Calculated properties

Within r²SCAN+D3(BJ)-ATM, YBrCl2 (space group P1) is found to have an E_form of -2.58 eV atom⁻¹. Within MACE-MPA-0 (machine-learned potential), AlNiTi (space group P63/mmc) (remark: without LO-TO splitting) is found to have a highest optical phonon frequency at Γ of 320 cm-1. Within HSE06, AlGa4BAs6 (space group P3m1) is found to have a calculated minimum direct band gap of 0.711 eV. Within MACE-MPA-0 (machine-learned potential), AlNiP (space group F-43m) is found to have a compression modulus of 134 GPa. Within r2SCAN, Zn3MnN (space group P4/mmm) is found to have a total magnetic moment per atom of 0.67 μB/atom. InSc2Y3N6 (space group Cmmm) was studied in PBEsol, where its electron effective mass equals 0.23 mₑ. Mn2CaAs2 (space group P-3m1) (under biaxial strain of +1% in the (0001) plane) was studied in PBEsol (remark: not the ground state), where its volume per atom equals 18.3 Å³/atom. ordered Mg0.5Cd0.25Zn0.25Se (space group P-4m2) was studied in r²SCAN+D4, where its lowest zone-centre optic mode frequency (negative when imaginary) equals 42.95 cm-1, its average high-frequency dielectric constant equals 5.207, its long-wavelength refractive index n_∞ averaged over polarisation directions equals 2.282 and its n_e − n_o equals -0.019. Within PBEsol, ordered Cd0.2Hg0.8Se0.6Te0.4 (space group Imm2) (remark: without LO-TO splitting) is found to have a highest optical phonon frequency at Γ of 169 cm-1. ordered Sc0.4In0.2Al0.4N (space group C2/m) was studied in PET-MAD-S 1.6 (machine-learned potential), where its E_form equals -1.37 eV atom⁻¹. CdPt3 (space group Pm-3m) (under biaxial strain of -0.8% in the (001) plane) was studied in HSE06, where its volume per atom equals 15.9 Å³/atom. SbOCl2Br (space group C2/m) was studied in vdW-DF-C09, where its calculated minimum direct band gap equals 0.541 eV.